Computed values

DFT-PBEsol gives the (110) surface of YSc4N5 in I4/mmm (6.9 Å film) a mean density of states in a window of roughly ±0.2 eV centred on EF of 0.017 states/eV per atom.
DFT-PBEsol gives the (100) surface plane of tetragonal Zr2Co2In in P4/mbm, no. 127 (7.1-Å-thick slab) a mean density of states in a window of roughly ±0.2 eV centred on EF of 0.783 states/eV per atom.
BLYP gives the (11-20) surface plane of rhombohedral Ti2NO in R-3m, no. 166 (9.0-Å-thick slab) a mean density of states in a window of roughly ±0.2 eV centred on EF of 0.719 states/eV per atom.
DFT-PBEsol gives the (010) surface plane of orthorhombic MnCoP in Pnma, no. 62 (6.8-Å-thick slab) a mean density of states in a window of roughly ±0.2 eV centred on EF of 0.658 states/eV per atom, a spin polarisation in the vicinity of the Fermi level of -16.29 % and a max. atomic spin moment ms of 3.172 Bohr magnetons.
DFT (LDA) predicts that the (110) surface plane of anatase-type IrO2 (8.2-Å-thick slab) has a mean density of states in a window of roughly ±0.2 eV centred on EF of 0.634 states/eV per atom.
DFT-PBEsol gives the (110) surface plane of orthorhombic ThCoGa4 in Cmcm, no. 63 (11.9-Å-thick slab) a mean density of states in a window of roughly ±0.2 eV centred on EF of 0.501 states/eV per atom.
DFT (LDA) predicts that a sheet of Nb2CS2 in R-3m (1 layer) has a mean density of states in a window of roughly ±0.2 eV centred on EF of 0.309 states/eV per atom.
optB86b-vdW gives NiO in Fm-3m (remark: doubtful) a mean density of states in a window of roughly ±0.2 eV centred on EF of 0.880 states/eV per atom and an average vF of 4.269 10⁵ m/s.
DFT-PBEsol gives a slab cut parallel to the (110) plane of BP (thickness ≈ 10 Å, Sb substituted for the outermost P) a mean density of states in a window of roughly ±0.2 eV centred on EF of 0.185 states/eV per atom.
DFT-PBEsol predicts that a (11-20) film of CoPd (about 8 Å thick, with Fe for the outermost Pd) has a mean density of states in a window of roughly ±0.2 eV centred on EF of 1.091 states/eV per atom, a spin polarisation in the vicinity of the Fermi level of -73.61 % and a max. atomic spin moment ms of 3.009 Bohr magnetons.
DFT-PBEsol gives the (110) surface plane of orthorhombic TiNbSi4 in F222, no. 22 (4.1-Å-thick slab) (remark: doubtful) a mean density of states in a window of roughly ±0.2 eV centred on EF of 0.740 states/eV per atom.
DFT-PBE gives a (10-10) film of AuSn (about 12 Å thick, with Pd for the outermost Sn) a mean density of states in a window of roughly ±0.2 eV centred on EF of 0.442 states/eV per atom.